With r2SCAN, we obtain for TiCo6As4 (space group P-6m2) a ħω_p of 1.84 eV, a √⟨v_F²⟩ of 2.11 ×10⁵ m/s, a resistivity–mean free path product (ρλ) of 34.2 ×10⁻¹⁶ Ω m², a lowest free-carrier plasma energy of 1.34 eV, a maximum plasma frequency of 2.56 eV and a ρλ product along the best axis of 17.8 ×10⁻¹⁶ Ω m².
Calculations on CoV₃O₈ (space group #1) with r2SCAN+U shifted to the HSE06 gap yield a refractive index at 589 nm for light polarized at 21° to a of 2.60, a refractive index (589 nm, 19° from c) of 2.75 and a refractive index at 589 nm in a direction 24° from the b axis of 3.10.